We ran DFT (r2SCAN) on triclinic VBO$_4$ (P-1) and found that its mean Bader charge (V) is 2.34 e, its mean Bader charge (B) is 2.45 e and its mean Bader charge (O) is -1.20 e.

We ran r2SCAN+rVV10 on NaBaNbSe4 (P21/m) and found that its mean Bader charge (Na) is 0.88 e, its mean Bader charge (Ba) is 1.49 e, its mean Bader charge (Nb) is 1.69 e and its mean Bader charge (Se) is -1.01 e.

When Sc2CoRhGa4 (Amm2) is calculated with DFT (r2SCAN), the mean Bader charge (Sc) is 1.58 e, the mean Bader charge (Co) is -0.82 e, the mean Bader charge (Rh) is -1.37 e and the mean Bader charge (Ga) is -0.24 e.

We ran DFT (r2SCAN) on monoclinic Sc$_8$C$_5$ (C2/m) and found that its mean Bader charge (Sc) is 1.45 e and its mean Bader charge (C) is -2.32 e.